Computed values

amorphous ternary oxide containing indium and zinc in a mole ratio of 2 to 1, In atom (bonded to 5 O; to 6 O without the defect; 2.92 Å from the defect) at interstitial H (charge +1; as a hydroxyl; nearest metals In at 2.4 Å, In at 2.7 Å, In at 2.8 Å, In at 2.9 Å and In at 3.3 Å) / LAK on r²SCAN geometries (remark: such values missed their lab check, which had only other elements; a learned potential made the glass) / ¹¹⁵In NMR quadrupolar coupling parameter C_Q: 178 MHz
hydroxylated wurtzite ZnO(0001) (5.6 bridging OH/nm²), N atom (in C6H18HfN3; bonded to 2 C and Hf, and to Zn of the surface; one of 2 alike) of the adsorbed product of the step O-H* + Hf(NMe2)4 → O-Hf(NMe2)3* + HNMe2, coverage 0.92 × 10¹⁴ cm⁻² / r²SCAN+rVV10 (remark: the slab has an unscreened polarization field; the product may have lower forms) / interatomic distance between bonded N and C atoms: 1.47 Å / interatomic distance between bonded N and Hf atoms: 2.31 Å / nitrogen–zinc bond distance to the surface: 2.20 Å / vertical offset Δz from the highest non-H atom of the pre-adsorption surface: 1.2 Å
amorphous Al2O3 surface with an OH density of 7.2 nm⁻², reaction O-[C3H9Si]* + MoCl5 → O-MoCl4* + [C3H9Si]Cl at a full inhibitor layer of (dimethylamino)trimethylsilane (bound by SiMe3(NMe2) + H* → SiC3H9* + C2H7N; 2.7 per nm²), surface cell area 1.11 nm² / optB88-vdW//r²SCAN+rVV10 (remark: not checked against measurements; one patch of a glass that a learned potential made; the slab has a lower form) / transition-state energy relative to the separated reactants: 0.58 eV / ΔE‡ (from the adsorbed state): 1.47 eV / reaction energy to the adsorbed products, relative to the separated reactants: -1.23 eV / net reaction energy with reactants and products at infinite separation: -0.53 eV
O interstitial near the amorphous Al2O3/amorphous InGaZn4O7 interface, 7.0 Å into the amorphous InGaZn4O7 from interface 2, bonded to 1 In + 3 Zn at charge +2, bonded to 1 Ga + 2 In + 1 Zn at charge -2 / TASK (remark: one site in one model; the defect moves or rebonds away from this site; the same calculation in HSE06 missed its lab check) / disproportionation energy U_eff for 2 D^q → D^(q+1) + D^(q−1), q = +1: 0.51 eV / disproportionation energy U_eff for 2 D^q → D^(q+1) + D^(q−1), q = 0: 0.63 eV
Lu5Ir3 [P63/mcm], r2SCAN structure / LAK / a-axis ρ₀λ figure of merit in the constant-mean-free-path approximation: 29.5 ×10⁻¹⁶ Ω m² / ρ₀λ product along c (constant mean free path approximation): 28.6 ×10⁻¹⁶ Ω m² / ρ×λ figure of merit (constant mean free path, from the isotropic average of the conductivity tensor): 29.2 ×10⁻¹⁶ Ω m²
amorphous ternary oxide containing indium and gallium in a mole ratio of 2 to 1, In atom (neighbours O at 2.09, 2.12, 2.17, 2.18, 2.19 and 2.26 Å; nearest metal Ga at 2.87 Å; 2.56 Å from the defect) at interstitial H (charge +1; as a hydroxyl; nearest metals In at 2.6 Å, In at 2.6 Å, In at 2.9 Å, In at 3.2 Å and Ga at 3.4 Å) / DFT (r2SCAN) (remark: not checked against measurements; a learned potential made the glass; without the cell's charged background, about 0.2 eV higher per unit of positive charge; with the core hole its sign may differ) / In 1s BE shift (initial state only) vs. mean In BE of the defect-free film: -0.27 eV / initial-state In 1s core-level shift (CLS) from the same atom's binding energy in the pristine structure: 0.31 eV
gas-phase reaction Pt(C5Me5)Me3 → Pt(C5Me5)Me2 + Me / a collision-limit estimate on ωB97M(2)//PBE0-D3(BJ) (remark: not checked against measurements) / log10 of the upper limit to the high-pressure-limit rate constant (s⁻¹) at 200 °C: -6.4 / log10 of the upper limit to the high-pressure-limit rate constant (s⁻¹) at 300 °C: -2.0 / log10 of the upper limit to the high-pressure-limit rate constant (s⁻¹) at 400 °C: 1.1
Be-doped InAs (F-43m, 6.25% of In sites substituted, 1.1×10²¹ cm⁻³), ordered neutral dopants, r2SCAN+rVV10 lattice parameters of the pristine host, spin-orbit coupling neglected / HSE06 on r²SCAN geometries (remark: not checked against measurements) / free-hole-to-acceptor ratio p/N_A: 1 / theoretical undoped host band gap: 0.377 eV
indium gallium zinc oxide [P2/m], hydrogen in an interstitial position neighboring the zinc vacancy, Ga and Zn ordered in rows, charge 0, spin 1/2, about C1 symmetry, nucleus: Ga with 5 O at 1.87 to 2.11 Å, 1.89 Å from the atom with the most spin / DD-PBE0 on HSE06 geometries (remark: this charge is never the stable one; the isotropic part lacks core polarization) / Fermi contact term for ⁶⁹Ga: -93.1 MHz / Ga-69 dipolar hyperfine constant A_dip (A∥ = A_iso + 2A_dip): -0.91 MHz
4H-carborundum, interstitial carbon, 4H polytype, charge 0, Cs symmetry, atom: the defect's C, with 1 C and 2 Si as neighbours / DFT (r2SCAN) (remark: the ground state's spin is unsure) / on-site force constant along the stiffest axis (all other atoms fixed): 51.8 eV/Å² / self-force constant along the middle principal axis with the rest of the lattice frozen: 38.3 eV/Å² / self-force constant along the softest principal axis with the rest of the lattice frozen: 4.95 eV/Å²
Pca2₁ HfO2 with 6.25% Ce on the cation sites, biaxially strained (+3%) (001) film, one Hf30Ce2O64 special quasi-random supercell, monodomain state, direction 1 the long axis and direction 3 the polar axis, with P measured from fluorite / DFT (r2SCAN) (remark: not checked against measurements) / e33: -3.07 C/m2 / e31: -5.69 C/m2 / e32: -2.80 C/m2 / e15: -1.01 C/m2 / e24: 0.04 C/m2
amorphous In-Ga-Zn oxide (In:Ga:Zn = 10:1:1), In atom (bonded to 6 O; to 5 O without the defect; 3.55 Å from the defect) at interstitial H (charge -1; as a hydroxyl; nearest metals In at 2.6 Å, Zn at 2.6 Å, In at 2.7 Å, In at 2.8 Å and Zn at 2.9 Å) / LAK on r²SCAN geometries (remark: such values missed their lab check, which had only other elements; a learned potential made the glass; it may ionize in a larger cell; metals trap two of the electrons, and in HSE06 such forms are almost never as stable as charge +1; the sign means little, as η is near 1) / ¹¹⁵In NMR quadrupolar coupling parameter C_Q: 236 MHz
the Σ5 (110)/(7-10)[001] asymmetric tilt grain boundary in bcc Nb / DFT (r2SCAN) (remark: not checked against measurements; the work of separation may be too high; may not be converged; may depend on the cell's size) / work of separation of the interface: 3.42 J m-2
bare W(110), pentakis(dimethylamido)tantalum adsorbed on a full inhibitor layer of acetic acid (bound by AcOH → C2H3O2* + ½ H2; 7.4 per nm²), less one molecule per cell,, 1.48 nm² cell, gas at 10 Pa / transition-state theory on optB88-vdW//r²SCAN+rVV10 (remark: not checked against measurements; with estimated vibrations) / log10 of the equilibrium fractional coverage by the intact molecule at 250 °C, ignoring reactions: -9.0
AlCl3F* → AlCl2F* + Cl* on the Al-terminated RuAl(100) surface / RPBE//rev-vdW-DF2 / E_a from the adsorbed reactant: 0.15 eV
the reaction CH3CCH* → CH2CCH* + H* on Cu(111) / RPBE//rev-vdW-DF2 (remark: not checked against measurements) / energy change of the surface reaction, each species adsorbed on its own: 0.92 eV